Calculated properties

We ran r2SCAN molecular dynamics on the recoil ejection of SiI from the surface of Si(111), with one H on each top Si atom, then modified (H replaced by I: 7.8 per nm²) (kick along the outward normal to the group SiI as a whole, which has 3 Si-Si bonds to the surface and whose Si lies 2.45 Å below the highest atom, 1.15 nm² cell at 0 K, one trajectory after a recoil of 29.07 eV, the departing fragment being the kicked atoms with any ligands that hung on them, less any that have broken away) and found that its Δz of the departing fragment at 8.79 fs is 0.53 Å, its Δz of the departing fragment at 17.8 fs is 1.05 Å, its Δz of the departing fragment at 26.89 fs is 1.56 Å, its Δz of the departing fragment at 36.05 fs is 2.06 Å, its Δz of the departing fragment at 45.33 fs is 2.56 Å and its Δz of the departing fragment at 54.75 fs is 3.05 Å.
We ran r2SCAN on AlSb (F-43m) with Te on 1.56% of the Sb sites (2.7×10²⁰ cm⁻³) (periodic array of neutral dopants, at the undoped r2SCAN+rVV10 lattice, no spin-orbit coupling) (remark: not checked against measurements) and found that its penetration of the Fermi level into the rigid conduction band of the undoped host filled with as many electrons is 0.114 eV and its rigid-band density of states at the Fermi level of the undoped host at the same electron concentration is 3.5e+21 per eV per cm³.
We ran r2SCAN ΔSCF on the lanthanum–titanium complex (La<sub>Hf</sub>–Ti<sub>Hf</sub>) in hafnium orthosilicate (No. 141) (charge -1, atom: O with 1 Si at 1.58 Å, 1 Hf at 1.98 Å and 1 Ti at 2.69 Å, 2.7 Å from the defect) (remark: such values missed their lab check) and found that its ΔBE(O 1s) vs. defect-free bulk is -0.93 eV, its initial-state term of ΔE<sub>B</sub>(O 1s) (defective minus perfect crystal) is -0.91 eV and its final-state contribution to the O 1s core-level shift relative to the perfect crystal is -0.02 eV.
When a C atom (in a molecule with no bond to the surface; bonded to 3 H and N; one of 6 alike) of intact adsorbed SiH(NMe2)3 on α-cristobalite SiO<sub>2</sub>(101) surface with 2.4 OSi(CH3)3 and 2.4 OH groups per nm² (θ = 0.61 nm⁻²) is calculated with r2SCAN on r2SCAN+rVV10 geometries (remark: one of several forms of this termination), the atoms-in-molecules (AIM) charge on C in the ground state is 0.31 e, the Bader atomic charge q(C) in the core-hole final state, hole charge counted is -0.79 e, the adsorbate's uptake of Bader electrons in response to core ionisation (overstates the charge transfer) is 0.09 and the peak-to-peak variation of the initial-state carbon 1s shift among like atoms is 0.43 eV.
When a shorted capacitor of polar (Pca21) Hf0.5Zr0.5O2 (001) between Ti(0001) electrodes (8 cation planes thick, ordered alloy, hcp Ti strained to fit the film, abrupt single-domain model, polarization counted from cubic fluorite, polarized from bottom to top, with one O moved from the film's outermost layer into the electrode at the top interface, one per 79 Å², neutral cell, planes counted from the interface that the polarization points away from) is calculated with r2SCAN+rVV10 (remark: not checked against measurements; the film became distorted at an interface), the defect-induced band shift in cation layer 1 with respect to the Fermi level is 0.02 eV, the defect-induced band shift in cation layer 2 with respect to the Fermi level is 0.06 eV, the defect-induced band shift in cation layer 3 with respect to the Fermi level is 0.09 eV, the defect-induced band shift in cation layer 4 with respect to the Fermi level is 0.12 eV, the defect-induced band shift in cation layer 5 with respect to the Fermi level is 0.14 eV and the defect-induced band shift in cation layer 6 with respect to the Fermi level is 0.16 eV.
We ran HSE06 on a sodium-on-aluminum substitution (Na<sub>Al</sub>) in wurtzite aluminium nitride (No. 186) (Q = -1, S = 1/2, point group ~Cs) and found that its combined contribution of all aluminum atoms to the net spin magnetisation is 0.00 electrons, its combined contribution of all nitrogen atoms to the net spin magnetisation is 0.97 electrons and its combined contribution of all sodium atoms to the net spin magnetisation is 0.03 electrons.
We ran r2SCAN on an O atom (bonded to 4 Zn; 2.89 Å from the defect) at an O vacancy holding two H (charge 0; as two H on metals; the missing O was bonded to 4 Zn; nearest metals Zn at 1.7 Å, Zn at 2.0 Å, Zn at 2.5 Å, Zn at 3.1 Å and Zn at 3.4 Å) in amorphous indium-zinc oxide (1:3 In:Zn) (remark: not checked against measurements; a learned potential made the glass; includes a lasting rearrangement of the glass; with the core hole its sign may differ) and found that its initial-state chemical shift of the O 1s binding energy from its mean in the defect-free film is 0.35 eV and its initial-state O 1s core-level binding energy shift relative to the same atom in the defect-free structure is 0.00 eV.
We ran PBEsol (partly with r2SCAN force constants) + T-matrix on interstitial copper (Cu<sub>i</sub>) in zinc-blende indium(III) phosphide (charge state +1) (remark: not checked against measurements; the defect's scattering is probably a little low; a charged defect's resonance can depend on the cell's size; rough, as an atom is too loosely held to be harmonic) and found that its lowest resonant phonon-scattering frequency, sharp or broad, from the scattering phase shifts is 0.82 THz.
We ran LAK on r2SCAN geometries on an In atom (bonded to 5 O at 2.05 to 2.24 Å) in amorphous phase of In-Ga-Zn-O with 2:3:1 cation stoichiometry (defect-free, melt-quenched sample 4) (remark: such values missed their lab check, which had only other elements; a learned potential made the glass) and found that its C_Q (e²qQ/h) of ¹¹⁵In is 132 MHz.
We ran rev-vdW-DF2//r2SCAN+rVV10 on the removal of one surface atom as CCl4(g) on diamond (100) surface, initially bare with (2×1) symmetric dimers, with 19.8 × 10¹⁴ Cl atoms/cm² adsorbed (periodic surface cell, 1.01 nm² in area) (remark: not checked against measurements; a rebuilt layer, which a real surface needn't reach; an upper bound; r2SCAN+rVV10's magnetism here may be an artefact) and found that its energy of removal at the most favourable site found, using surface ligands where any are needed is 1.83 eV.
We ran RPBE on a single Os atom adsorbed on Ru(10-10) (remark: the same calculation in r2SCAN+rVV10 missed its lab check on barriers; functionals disagree on its spin; the slab's magnetism may be an artefact) and found that its E<sub>d</sub> (hopping, easiest direction) is 0.564 eV, its E<sub>d</sub> (hopping, second easiest direction) is 1.095 eV and its exchange diffusion barrier with a surface atom is 1.498 eV.
We ran r2SCAN-D4/SMD//B3LYP-D4 on the aqueous cleavage of the Si-Ge bond of Si(GeH3)(OH)2-GeH3 (a cluster model of SiGe) by F⁻ (1 further explicit water, etchant at 1 mol/L, associative path) (remark: this method missed its lab check; the change with temperature is unreliable; with so few waters the barrier may be far off; ωB97M-V's barriers for Ge and SiGe are far above those from measured etch rates) and found that its log10 of the per-bond transition state theory rate in s⁻¹ at 80 °C in 1 M etchant is 8.7.
We ran binary-encounter-Bethe (BEB) theory on G0W0 levels//ωB97X-D3(BJ) on gaseous InH2(PH3) (name: dihydrido(phosphine)indium) (remark: not checked against measurements) and found that its total ionization cross section at an incident electron energy of 50 eV is 10.8 Å², its total ionization cross section at an incident electron energy of 70 eV is 10.9 Å², its total ionization cross section at an incident electron energy of 100 eV is 10.2 Å², its total ionization cross section at an incident electron energy of 200 eV is 7.90 Å², its total ionization cross section at an incident electron energy of 500 eV is 4.63 Å² and its total ionization cross section at an incident electron energy of 1000 eV is 2.83 Å².
When the reaction Rh(acac)(cod)* → Rh(acac)* + cod* on Rh(211) precovered with 7.9 NH per nm² (1.78 nm² cell, acac: acetylacetonate, cod: 1,5-cyclooctadiene) is calculated with RPBE//rev-vdW-DF2 (remark: the surface itself rearranges; the path may rise further; only an estimate, as no saddle converged; the reactant is unbound in this method, so this means little), the forward activation barrier from the adsorbed reactant is 2.08 eV.
We ran HSE06+D3(BJ)//r2SCAN+rVV10 on Ti_2 cluster supported on a MoSe<sub>2</sub> monolayer (lowest-energy geometry found, no chemical reaction with the support) (remark: the same calculation in r2SCAN+rVV10 missed its lab check) and found that its per-atom dissociation energy of the supported cluster into isolated adatoms is 0.35 eV, its detachment energy of one atom to an isolated adatom is 0.69 eV and its per-atom atomisation energy of the adsorbed cluster into gas-phase atoms, leaving the clean slab is 2.37 eV.
When the reaction SiH3Cl* → SiH2Cl* + H* on Si-terminated CoSi2(111) precovered with 2.7 Me-amd per nm² (1.49 nm² cell, Me-amd: N,N'-dimethylacetamidinate) is calculated with r2SCAN+rVV10//rev-vdW-DF2 (remark: the same calculation in rev-vdW-DF2 missed its lab check on clean surfaces' barriers; the layer rearranges into a lower form than its reference; the layer has a lower arrangement that the search missed; DFT didn't follow the whole path), the reverse E<sub>a</sub> relative to isolated adsorbed products is 1.73 eV.
We ran PBEsol on the band of the C-H stretch of CH3 bonded to N (one mode per cell) at the reacting site after the step O-H* + Hf(NMe2)4 → O-Hf(NMe2)3* + HNMe2 on Si<sub>0.5</sub>Ge<sub>0.5</sub>(100) decorated with OH on each dimer's Si atom and H on its Ge atom, zigzag along the row (computational cell 1.2 nm² in area) (remark: not checked against measurements; one random arrangement of the alloy; the product may have lower forms; rough, from few k-points) and found that its IR intensity per cell summed over both in-plane directions is 3.0 km/mol.
When the reaction N2O* → N2* + O* on Ir(111) precovered with 2.9 CH2CHCH2 per nm² (1.03 nm² cell) is calculated with r2SCAN+rVV10//rev-vdW-DF2 (remark: not checked against measurements), the Δ<sub>r</sub>E for separately adsorbed species is -2.07 eV.
When the reaction I(g) → I(surface) on I-covered Au(100) at a coverage of 5.9 I atoms/nm², starting from the clean surface (periodic surface cell, 1.34 nm² in area) is calculated with rev-vdW-DF2//r2SCAN+rVV10 (remark: r2SCAN+rVV10 missed its lab check), the cumulative average reaction energy up to this coverage, starting from zero is -2.32 eV.
We ran r2SCAN on hafnium diffusion by exchange with a vacancy in tantalum disilicide (No. 180) (substitutional on the Ta site, paired with V_Ta) (remark: this method missed its lab check; an upper bound) and found that its diffusion activation energy at constant vacancy concentration is 5.71 eV.
We ran r2SCAN + T-matrix and Boltzmann transport on an arsenic-on-silicon substitution (As<sub>Si</sub>) in β-trisilicon tetranitride (orientationally averaged, 1×10²⁰ cm⁻³ defects in the -3 charge state, As displaced on relaxation into an interstitial–vacancy-like pair, without phonon–carrier scattering) (remark: this method missed its lab check on dopants that give free carriers; the defect's scattering is probably a little low; this method makes the pure crystal's conductivity far too high) and found that its LTC at room temperature with the defect modelled solely by changes in interatomic force constants is 79.0 W m-1 K-1.
We ran HSE06 ΔSCF on r2SCAN geometries on an O atom (neighbours Ga at 1.86 Å (which has 5 O), Ga at 1.87 Å (5 O), In at 2.18 Å (5 O); 3.97 Å from the defect) at interstitial H (charge -1; as H on metal; nearest metals In at 1.8 Å, In at 1.9 Å, Ga at 2.8 Å, In at 3.1 Å and In at 3.4 Å) in amorphous indium-gallium oxide (3:1 In:Ga) (remark: not checked against measurements; a learned potential made the glass; usually not the lowest form at this charge; without the cell's charged background, about 0.2 eV higher per unit of positive charge) and found that its E<sub>B</sub>(O 1s) − ⟨E<sub>B</sub>(O 1s, defect-free film)⟩ is 0.24 eV.
We ran RPBE//r2SCAN+rVV10 on the reaction OMe* + H* → MeOH (ligand's removal by adsorbed hydrogen; following MeOH → OMe* + H*) on unpassivated Ta(110) surface (slab model with a 1.23 nm² lateral cell) (remark: not checked against measurements) and found that its ΔE<sub>rxn</sub> (separated products) is 2.46 eV, its ΔE<sub>rxn</sub> (adsorbed products, before desorption) is 2.21 eV and its desorption energy E<sub>des</sub> (gaseous product) is 0.25 eV.
When an interstitial H atom near the interface of an Al<sub>2</sub>O<sub>3</sub> layer on Si(001) (7.9 Å into the Si from interface 2, the lower (001) face of Si against Al2O3, bonded to 2 Si at charge +1, bonded to 1 Si at charge -1, Fermi level at the VBM of Si, against H2 molecules) is calculated with HSE06 (remark: one site in one model; its depth differs with its charge; not checked against measurements), the formation energy for a defect charge of +1 is 0.89 eV.